DFT results

Crystal; Case; Method; Remark; Result
Al at Hf's lattice site in an m-HfO₂(010) stack between W(110) electrodes; 3.0 Å from the outer electrode plane, interface 1, nearest neighbours 5 O, 9.4×10¹³ per cm²; PBEsol; one site in one model; "electrons donated by the defect to the electrode (Bader) -0.47; Q_Bader(Al) 2.52 e"
monoclinic HfO₂; defect pair of substitutional F on the O site and substitutional N on the O site (FO–NO), charge +1, spin 1/2, on the O site with 3 Hf at a mean 2.08 Å and the O site with 3 Hf at a mean 2.08 Å, about C1 symmetry, nucleus: O with 3 Hf at 2.03 to 2.15 Å, 2.72 Å from the atom with the most spin; HSE06; this charge is never the stable one; "smallest-magnitude principal value of the ¹⁷O hyperfine tensor -8.20 MHz; ¹⁷O HFC principal value Aii (second largest in magnitude) -8.50 MHz; ¹⁷O A-tensor eigenvalue of largest magnitude -29.9 MHz; core-polarization contribution to the ¹⁷O isotropic hyperfine coupling constant 5.83 MHz"